r2SCAN meta-GGA run on BaAu3Zn2 (Cmcm) finished: ε2^inter(0.5 eV) = 68, ε2^inter(0.75 eV) = 49, ε2^inter(1 eV) = 48, ε2^inter(1.25 eV) = 31, ε2^inter(1.5 eV) = 26, ε2^inter(2 eV) = 17
r2SCAN meta-GGA run on Mn2Ni9As (P4/mmm) finished: ε2^inter(0.5 eV) = 49, ε2^inter(0.75 eV) = 40, ε2^inter(1 eV) = 40, ε2^inter(1.25 eV) = 37, ε2^inter(1.5 eV) = 34, ε2^inter(2 eV) = 27
r2SCAN meta-GGA run on V4N3 (I4/mmm) finished: ε2^inter(3 eV) = 13, ε2^inter(5 eV) = 8.4
r2SCAN meta-GGA run on MgCu8 (I4/mmm) finished: ε2^inter(0.5 eV) = 42, ε2^inter(0.75 eV) = 13, ε2^inter(1 eV) = 6.3, ε2^inter(1.25 eV) = 3.5, ε2^inter(1.5 eV) = 2.3, ε2^inter(2 eV) = 4.2
r2SCAN meta-GGA run on Ba2SrGe2 (Immm) finished: ε2^inter(0.5 eV) = 6.8, ε2^inter(0.75 eV) = 9.2, ε2^inter(1 eV) = 8.9, ε2^inter(1.25 eV) = 9.7, ε2^inter(1.5 eV) = 17, ε2^inter(2 eV) = 17
r2SCAN meta-GGA run on Zr2IrSi2 (Immm) finished: ε2^inter(3 eV) = 11, ε2^inter(5 eV) = 11
r2SCAN meta-GGA run on ScHf3Ti2 (P-62m) finished: ε2^inter(0.5 eV) = 45, ε2^inter(0.75 eV) = 47, ε2^inter(1 eV) = 42, ε2^inter(1.25 eV) = 34, ε2^inter(1.5 eV) = 26, ε2^inter(2 eV) = 23
r2SCAN meta-GGA run on Zr2N (P-3m1) finished: ε2^inter(0.5 eV) = 28, ε2^inter(0.75 eV) = 27, ε2^inter(1 eV) = 23, ε2^inter(1.25 eV) = 22, ε2^inter(1.5 eV) = 18, ε2^inter(2 eV) = 18